Within DFT (PBEsol), CaRuO3 in P6322 is found to have a ΔH_f of -1.89 eV atom⁻¹.

Sr substituting for Ca (7-fold site) in CaGe2 in P-3m1 (1 in 12) was studied in HSE06 hybrid DFT, where its substitutional energy equals 0.01 eV.

Within HSE06 hybrid DFT, Cr substituting for B (7-fold site) in α-B in R-3m (1 in 48) (remark: doubtful: it includes the strain energy of another functional's geometry) is found to have a substitutional energy of 1.86 eV.

The (110) surface of CaZn2Al2 in P4/nmm (6.2 Å film) was studied in DFT (PBEsol), where its electron work function equals 3.83 eV.

Within r2SCAN+SOC, the (110) surface plane of TaRhAl2 intermetallic in P4/mmm, no. 123 (thickness t = 12.4 Å) is found to have an electron work function of 4.49 eV.

Within r2SCAN meta-GGA, a neutral Mg vacancy in MgCu2O4 in I41/amd (28-atom cell) is found to have a total spin moment per cell of 2 μB and a maximum site-projected spin moment of 0.327 μB.

A film, in (11-20) orientation, of lanthanum tantalum silicide LaTaSi3 (~9 Å thick, indexed on the ordered crystal's axes) was studied in HISS, where its DOS within ~0.2 eV of E_F equals 0.570 states/eV per atom.

Sc substituting for Zr in ZrGe2O6 in C2/c (1 in 4) was studied in HSE06 hybrid DFT (remark: doubtful: it includes the strain energy of another functional's geometry), where its substitutional energy equals 3.33 eV.

Within r2SCAN+D3(BJ), a free-standing 2D crystal of As2SSe2 in R-3m, no. 166 (layer count 1) is found to have an electron affinity of 4.40 eV.

InGaP2 in Cmmm was studied in HSE06 hybrid DFT, where its incompressibility equals 71 GPa.

Neutral H at an interstitial site in rubidium thallium iodide RbTl3I4 in Cmmm, no. 65 (relative to the pure elements, supercell of 32 atoms) was studied in DFT (PBEsol), where its formation energy E_f equals 1.96 eV.

Within HSE06+D3(BJ), In-site Si (site 3 of 3) in ordered In0.75Ga0.25Se in P-1, no. 2 (substituted fraction x = 1/12) (remark: doubtful: it includes the strain energy of another functional's geometry) is found to have a substitutional energy of 1.95 eV.